DFT-PBEsol predicts that polar orthorhombic (Pca21) ZrO2 with Sr on 3.12% of the cation sites and compensating vacancies on 1.56% of the O sites ((001) film at +2% biaxial strain, one quasi-random Zr31SrO63 cell, uniform polarization reversal through the tetragonal structure) (remark: not checked against measurements; the tetragonal structure is no minimum here, so the path may pass by others) has an energy of the reversed state relative to the start, with the dopants left in place of 16.6 meV per formula unit and a spontaneous polarization (half the charge switched along c) of 41.8 μC/cm². DFT-r2SCAN gives polar orthorhombic (Pca21) ZrO2 with uncompensated vacancies on 6.25% of the O sites (stress-free, Zr32O60 cell, uniform polarization reversal through the tetragonal structure) (remark: not checked against measurements) an energy of the reversed state relative to the start, with the dopants left in place of 0.3 meV per formula unit and a spontaneous polarization (half the charge switched along c) of 55.3 μC/cm². r²SCAN+rVV10 gives polar orthorhombic (Pca21) ZrO2 with Ge on 6.25% of the cation sites (stress-free, one quasi-random Zr30Ge2O64 cell, uniform polarization reversal through the tetragonal structure) (remark: not checked against measurements) an energy of the reversed state relative to the start, with the dopants left in place of 10.1 meV per formula unit and a spontaneous polarization (half the charge switched along c) of 43.6 μC/cm². DFT-PBEsol predicts that Hf$_{0.5}$Zr$_{0.5}$O$_{2}$ (polar orthorhombic, No. 29) doped with La and Ta on 12.5% and 12.5% of the cation sites respectively (stress-free, one quasi-random Hf12Zr12La4Ta4O64 cell, uniform polarization reversal with the polar and spacer layers swapping roles) (remark: not checked against measurements; the polar phase is strongly distorted) has an energy of the reversed state relative to the start, with the dopants left in place of -14.4 meV per formula unit and a spontaneous polarization (half the charge switched along c) of 40.3 μC/cm². DFT-r2SCAN predicts that Pca2₁ ZrO$_{2}$ with 6.25% Cr on cation sites, compensated by vacancies on 1.56% of O sites (stress-free, one quasi-random Zr30Cr2O63 cell, uniform polarization reversal through the tetragonal structure) (remark: not checked against measurements) has an energy of the reversed state relative to the start, with the dopants left in place of 27.9 meV per formula unit and a spontaneous polarization (half the charge switched along c) of 44.4 μC/cm². r²SCAN+rVV10 predicts that polar orthorhombic (Pca21) ZrO2 with uncompensated vacancies on 3.12% of the O sites (stress-free, Zr32O62 cell, uniform polarization reversal with the polar and spacer layers swapping roles) (remark: not checked against measurements; an electronic state is unsure; a structure wasn't relaxed in its final electronic state) has an energy of the reversed state relative to the start, with the dopants left in place of 13.9 meV per formula unit. r²SCAN+rVV10 predicts that Ce-alloyed polar Pca2₁ ZrO$_{2}$ with Ce on 6.25% of cation sites ((111) film at -3% biaxial strain, one quasi-random Zr30Ce2O64 cell, uniform polarization reversal with the polar and spacer layers swapping roles) (remark: not checked against measurements) has an energy of the reversed state relative to the start, with the dopants left in place of 0.0 meV per formula unit, a spontaneous polarization (half the charge switched along c) of 54.6 μC/cm² and a spontaneous polarization (normal to the film) of 33.0 μC/cm². DFT (LDA) predicts that Pca2₁ Hf$_{0.5}$Zr$_{0.5}$O$_{2}$ with 3.12% Ca on cation sites, compensated by vacancies on 1.56% of O sites ((111) film at +3% biaxial strain, one quasi-random Zr16Hf15CaO63 cell, uniform polarization reversal with the polar and spacer layers swapping roles) (remark: not checked against measurements) has an energy of the reversed state relative to the start, with the dopants left in place of 10.0 meV per formula unit and a spontaneous polarization (half the charge switched along c) of 44.2 μC/cm². r²SCAN+rVV10 predicts that polar orthorhombic (Pca21) Hf0.5Zr0.5O2 with Mg on 3.12% of the cation sites and compensating vacancies on 1.56% of the O sites ((111) film at +1% biaxial strain, one quasi-random Zr16Hf15MgO63 cell, uniform polarization reversal with the polar and spacer layers swapping roles) (remark: not checked against measurements) has an energy of the reversed state relative to the start, with the dopants left in place of 14.9 meV per formula unit, a spontaneous polarization (half the charge switched along c) of 48.2 μC/cm² and a spontaneous polarization (normal to the film) of 27.8 μC/cm². DFT (LDA) predicts that Pca2₁ HfO$_{2}$ with 6.25% Ni on cation sites, compensated by vacancies on 3.12% of O sites (stress-free, one quasi-random Hf30Ni2O62 cell, uniform polarization reversal with the polar and spacer layers swapping roles) (remark: not checked against measurements) has an energy of the reversed state relative to the start, with the dopants left in place of 39.3 meV per formula unit and a spontaneous polarization (half the charge switched along c) of 48.2 μC/cm². DFT-PBEsol predicts that polar orthorhombic (Pca21) HfO2 with Gd on 12.5% of the cation sites and Ta on 12.5% of the cation sites (stress-free, one quasi-random Hf24Gd4Ta4O64 cell, uniform polarization reversal with the polar and spacer layers swapping roles) (remark: not checked against measurements) has an energy of the reversed state relative to the start, with the dopants left in place of -8.3 meV per formula unit and a spontaneous polarization (half the charge switched along c) of 52.9 μC/cm². DFT-r2SCAN gives HfO$_{2}$ (polar orthorhombic, No. 29) doped with Y and Ta on 6.25% and 6.25% of the cation sites respectively (stress-free, one quasi-random Hf28Y2Ta2O64 cell, uniform polarization reversal with the polar and spacer layers swapping roles) (remark: not checked against measurements) an energy of the reversed state relative to the start, with the dopants left in place of -1.9 meV per formula unit and a spontaneous polarization (half the charge switched along c) of 51.5 μC/cm². DFT (LDA) predicts that polar orthorhombic (Pca21) Hf0.5Zr0.5O2 with Ti on 6.25% of the cation sites ((111) film at 0% biaxial strain, one quasi-random Hf15Zr15Ti2O64 cell, uniform polarization reversal with the polar and spacer layers swapping roles) (remark: not checked against measurements) has an energy of the reversed state relative to the start, with the dopants left in place of -0.1 meV per formula unit and a spontaneous polarization (half the charge switched along c) of 57.3 μC/cm². DFT-PBEsol predicts that orthorhombic Pca2_1 ZrO$_{2}$ with Gd and Ge on 6.25% and 3.12% of the cation sites and compensating V_O on 1.56% of the O sites (stress-free, one quasi-random Zr29Gd2GeO63 cell, uniform polarization reversal through the tetragonal structure) (remark: not checked against measurements) has an energy of the reversed state relative to the start, with the dopants left in place of 21.7 meV per formula unit and a spontaneous polarization (half the charge switched along c) of 45.0 μC/cm². DFT-PBEsol predicts that orthorhombic Pca2_1 Hf$_{0.5}$Zr$_{0.5}$O$_{2}$ with Y and Sc on 6.25% and 6.25% of the cation sites and compensating V_O on 3.12% of the O sites (stress-free, one quasi-random Hf14Zr14Y2Sc2O62 cell, uniform polarization reversal through the tetragonal structure) (remark: not checked against measurements; the polar phase is strongly distorted) has an energy of the reversed state relative to the start, with the dopants left in place of 13.3 meV per formula unit and a spontaneous polarization (half the charge switched along c) of 36.9 μC/cm². DFT-PBEsol predicts that polar orthorhombic (Pca21) HfO2 with La on 3.12% of the cation sites, Al on 3.12% of the cation sites and compensating vacancies on 1.56% of the O sites (stress-free, one quasi-random Hf30LaAlO63 cell, uniform polarization reversal with the polar and spacer layers swapping roles) (remark: not checked against measurements) has an energy of the reversed state relative to the start, with the dopants left in place of 17.3 meV per formula unit and a spontaneous polarization (half the charge switched along c) of 48.3 μC/cm².